Calculated properties

tetragonal Li2TiMoO6 in P4/mmm | PBE (remark: doubtful) | density of states within about 0.2 eV of the Fermi level 0.063 states/eV per atom
trigonal ordered Ga0.5Al0.5As0.5Sb0.5 in P3m1, at 0.5 GPa | PBEsol | calculated band gap 0.27 eV
RbCdBr3 in Pm-3m | PBE+D3(BJ) | bulk modulus 28 GPa
rhombohedral CoNi3Si4 in R3, at the lattice parameters of PtNi3Si4 | PBE | density of states within about 0.2 eV of the Fermi level 0.447 states/eV per atom
tetragonal AlTiTaO6 in P42nm | PBE | hole mass (harmonic mean over directions) 2.018 m_e
In3GaS6 in R3, +3% biaxial strain in the (0001) plane, other dimensions held | r2SCAN | electron effective mass 0.07 m_e
ordered W0.5Mo0.5Se2, isolated sheet, uniaxially strained in-plane by +1.5%, normal to a shortest lattice vector | GFN1-xTB (tight binding) (remark: without LO-TO splitting) | highest zone-center phonon 306 cm-1
orthorhombic Ti3MoSi3Ge in Pmm2, ε_biax = +2.4% in the (100) plane | r2SCAN (remark: doubtful) | energy relative to the unstrained cell 10.63 meV/atom
tetragonal TiWNi2 in P4/mmm | WC | density of states within about 0.2 eV of the Fermi level 0.964 states/eV per atom | mean Fermi velocity 2.916 10⁵ m/s
tetragonal palladium (Pd) in I4/mmm | PBEsol | density 11.99 g/cm³ | mean distance to the nearest neighbour 2.685 Å | lattice constant a 3.226 Å | lattice constant c 2.831 Å | shortest distance from Pd to another atom 2.685 Å [expt.: Pd (Fm-3m): density = 12 g/cm³ (near STP)]
In4Ga2PAs5 in C2, +1.5% biaxial strain in the (001) plane | SevenNet-0 (machine-learned potential) | volume 27.3 Å³/atom
Sr2CoWO6 in I4/m | BLYP | magnetic moment 0.30 μB/atom
orthorhombic ordered PbZr0.5Ti0.5O3 in Pmm2 | PBE | formation energy -2.39 eV/atom
monoclinic BaPbSn2O6 in Cm | MACE-MPA-0+D3(BJ) (machine-learned potential) | volume 14.2 Å³/atom
tetragonal CdTi4P4S in I4/mmm, at 4 GPa | TPSS | density of states within about 0.2 eV of the Fermi level 0.635 states/eV per atom
tetragonal tantalum dioxyfluoride (TaO2F) in P42/mmc, at 4.5 GPa | PBE (remark: doubtful) | hole mass (harmonic mean over directions) 2.198 m_e